Computed values

[PBEsol] OH/H-terminated Si(100)-(2×1) (one of each per dimer, all OH on the same side of the dimer row), band of the wag of CH2 bonded to C and N (mixed with the umbrella of CH3 bonded to C; 3 modes per cell) at the reacting site after the step O-H* + Hf(NEtMe)4 → O-Hf(NEtMe)3* + HNEtMe, supercell cross-section 1.2 nm² (remark: the product may have lower forms): harmonic wavenumber (intensity-weighted mean) = 1316 cm-1
[PBEsol] amorphous SiO2 with 4.1 OH per nm², band of the wag of CH2 bonded to C and N (2 modes per cell) at the reacting site after the step O-H* + O-Hf(NEtMe)3* → (O)2Hf(NEtMe)2* + HNEtMe (earlier: Hf(NEtMe)4 binds at O-H and loses NEtMe as HNEtMe), 1.5 nm² cell (remark: such values missed their lab check in r2SCAN+rVV10; one small patch, and a learned potential made the glass; the product may have lower forms): harmonic wavenumber (intensity-weighted mean) = 1311 cm-1